{"compound": "AgBS2", "space_group": "P21", "method": "AK13", "electron effective mass [m_e]": 3.63}
{"compound": "Rb2Li2ThO4", "space_group": "C2/m", "method": "AM05", "electron effective mass [m_e]": 0.47}
{"compound": "NaGaIn2I6", "space_group": "R-3", "method": "mBEEF", "electron effective mass [m_e]": 1.62}
{"compound": "ordered TlCd0.5Zn0.5F3", "space_group": "Fm-3m", "method": "DFT-PBEsol", "electron effective mass [m_e]": 0.58}
{"compound": "lead orthosilicate", "space_group": "I4/mmm", "method": "LDA (VWN)", "electron effective mass [m_e]": 0.32}
{"compound": "RbKSeS", "space_group": "P3m1", "method": "DFT-PBEsol", "electron effective mass [m_e]": 0.36}
{"compound": "Cs2NaTa3O9", "space_group": "P-3m1", "method": "DFT-r2SCAN", "electron effective mass [m_e]": 0.43}
{"compound": "Nb4Ir4Ga2BiSb", "space_group": "I-4", "method": "r2SCAN+rVV10", "remark": "doubtful", "electron effective mass [m_e]": 0.27}
{"compound": "Zn3STe2", "space_group": "P63mc", "method": "mTASK", "electron effective mass [m_e]": 0.24}
{"compound": "GaB2NP2", "space_group": "P3m1", "method": "DFT-PBEsol", "electron effective mass [m_e]": 0.24}
{"compound": "ordered Mg0.25Hg0.25Zn0.5Te", "space_group": "P3m1", "method": "DFT-HSE06", "electron effective mass [m_e]": 0.11}
{"compound": "Re2MoS5Se", "space_group": "Cm", "method": "DFT-r2SCAN", "electron effective mass [m_e]": 0.81}
{"compound": "ordered Cd0.2Hg0.4Zn0.4S", "space_group": "R3m", "method": "DFT-r2SCAN", "electron effective mass [m_e]": 0.11}
{"compound": "YAsO3", "space_group": "R3m", "method": "DFT-PBEsol", "electron effective mass [m_e]": 0.93}
{"compound": "CaAcGaO4", "space_group": "I4mm", "method": "r2SCAN+D3(BJ)", "electron effective mass [m_e]": 0.56}
{"compound": "LiCdSb", "space_group": "P63mc", "method": "DFT-r2SCAN", "electron effective mass [m_e]": 0.05}
{"compound": "B5NAs4", "space_group": "Imm2", "method": "DFT-HSE06", "electron effective mass [m_e]": 0.34}
{"compound": "Hg2MgSSe2", "space_group": "P3m1", "method": "HISS", "electron effective mass [m_e]": 0.10}
{"compound": "YAgS2", "space_group": "P2/m", "method": "r2SCAN+D3(BJ)", "remark": "doubtful", "electron effective mass [m_e]": 0.82}
{"compound": "LiIBr2", "space_group": "P63/mmc", "method": "DFT-PBEsol", "electron effective mass [m_e]": 0.33}
{"compound": "ordered Sn0.6Si0.2Ge0.2", "space_group": "R3m", "method": "HISS", "remark": "doubtful: the gap is so narrow that the bands may be inverted", "electron effective mass [m_e]": 0.04}
{"compound": "ordered Ba0.5Ca0.5HN", "space_group": "I41md", "method": "DFT-r2SCAN", "electron effective mass [m_e]": 0.34}
{"compound": "SrBaNBr", "space_group": "R-3m", "method": "TASK", "electron effective mass [m_e]": 0.60}
{"compound": "SrPdCl4", "space_group": "I4/mcm", "method": "DFT-PBEsol", "electron effective mass [m_e]": 0.67}